Computed values

Within r²SCAN, ordered MgHf0.5Zr1.5N3 (space group C2/m) is found to have a DOS at the Fermi level of 0.23 per eV per atom. TaNi2Cu intermetallic (space group Pmmn) was studied in r²SCAN, where its DOS at the Fermi level equals 0.53 per eV per atom. Within r²SCAN, the scandium rhodium silicide Sc5Rh4Si6 (space group Immm) is found to have a DOS at the Fermi level of 0.45 per eV per atom. Within r²SCAN, the thorium palladium silicide ThPd2Si2 (space group I4/mmm) is found to have a DOS at the Fermi level of 0.42 per eV per atom. Ba3ZnGa4 intermetallic (space group Pmmn) was studied in r²SCAN, where its DOS at the Fermi level equals 0.37 per eV per atom. Within r2SCAN+rVV10, Ti5Te8 (space group C2/m) is found to have a DOS at the Fermi level of 0.37 per eV per atom. Within r²SCAN, Mg5Sn6 intermetallic (space group Immm) is found to have a DOS at the Fermi level of 0.38 per eV per atom. InGaBi intermetallic (space group P2_1/m) was studied in r2SCAN+rVV10, where its DOS at the Fermi level equals 0.42 per eV per atom. V5Mn (space group C2/m) was studied in r²SCAN, where its DOS at the Fermi level equals 1.02 per eV per atom. Within r²SCAN, YPt2Ag (space group P4/mmm) is found to have a DOS at the Fermi level of 0.15 per eV per atom. Within r²SCAN, Cu4Au intermetallic (space group I4/m) is found to have a DOS at the Fermi level of 0.28 per eV per atom. the barium silver gold arsenide Ba2AgAuAs2 (space group P-6m2) was studied in r2SCAN+rVV10, where its DOS at the Fermi level equals 0.017 per eV per atom. Within r²SCAN, Y3Rh3InSn2 intermetallic (space group Amm2) is found to have a DOS at the Fermi level of 0.74 per eV per atom. the tantalum manganese nitride Ta3Mn3N (space group I4_1md) was studied in r²SCAN, where its DOS at the Fermi level equals 0.41 per eV per atom. Within r²SCAN, Sc3Pt4Sn4 intermetallic (space group Immm) is found to have a DOS at the Fermi level of 0.41 per eV per atom. Within r2SCAN+rVV10, the cesium cerium plutonium selenide Cs3Ce3PuSe8 (space group R-3m) is found to have a DOS at the Fermi level of 1.09 per eV per atom. Mg6In5 intermetallic (space group Cmmm) was studied in r²SCAN, where its DOS at the Fermi level equals 0.39 per eV per atom. Within r2SCAN+rVV10, Sr2Au2BiP (space group P-6m2) is found to have a DOS at the Fermi level of 0.047 per eV per atom. Within r²SCAN, Pd2Pt9Au intermetallic (space group P4/mmm) is found to have a DOS at the Fermi level of 1.55 per eV per atom. Within r2SCAN+rVV10, the strontium bismuth fluoride SrBiF6 (space group R-3m) is found to have a DOS at the Fermi level of 0.15 per eV per atom. Within r²SCAN, ordered V3Ga0.5Al0.5 (space group Amm2) is found to have a DOS at the Fermi level of 0.48 per eV per atom. Sr3Ag4In2 intermetallic (space group C2/m) was studied in r²SCAN, where its DOS at the Fermi level equals 0.61 per eV per atom. V5Ga3 intermetallic (space group I4/mcm) was studied in r²SCAN, where its DOS at the Fermi level equals 0.22 per eV per atom. Within r²SCAN, Ca3Cu4Ga2 intermetallic (space group C2/m) is found to have a DOS at the Fermi level of 0.53 per eV per atom. Within r²SCAN, Ba5Ga5As (space group P-6m2) is found to have a DOS at the Fermi level of 0.24 per eV per atom. the chromium iron boride CrFeB2 (space group Amm2) was studied in r²SCAN, where its DOS at the Fermi level equals 0.33 per eV per atom. Within r²SCAN, V2Ni2Rh intermetallic (space group C2/m) is found to have a DOS at the Fermi level of 0.77 per eV per atom. Within r²SCAN, the dysprosium iridium germanide Dy2Ir3Ge5 (space group Ibam) is found to have a DOS at the Fermi level of 0.34 per eV per atom. LaY3Al8 (space group R3m) was studied in r²SCAN, where its DOS at the Fermi level equals 0.67 per eV per atom. Sr2Cu4InGe3 (space group P-4m2) was studied in r²SCAN, where its DOS at the Fermi level equals 0.41 per eV per atom. Ba2Ni2Ag intermetallic (space group Immm) was studied in r²SCAN, where its DOS at the Fermi level equals 0.47 per eV per atom. the barium palladium germanide Ba3Pd3Ge (space group Cmcm) was studied in r²SCAN, where its DOS at the Fermi level equals 0.68 per eV per atom.